First-principles data

[vdW-DF2] LaAu10Ag2 (#2), neutral hydrogen interstitial, periodic cell with 26 atoms: density of states within about 0.4 eV of the Fermi level = 0.310 states/eV per atom
[r2SCAN meta-GGA] Co4Pd3Ni3 (#8): density of states within about 0.4 eV of the Fermi level = 0.971 states/eV per atom, spin polarisation near the Fermi level = -72.68 %, largest spin moment on one atom = 2.111 μB
[r²SCAN+SOC] δ-Ni5Ga3, lead substituting for gallium (next to 4 Ga and 8 Ni), substituted fraction x = 1/12: density of states within about 0.4 eV of the Fermi level = 0.484 states/eV per atom
[HSE03] RhCoP (#129), neutral vacant cobalt site, periodic cell with 24 atoms: density of states within about 0.4 eV of the Fermi level = 0.571 states/eV per atom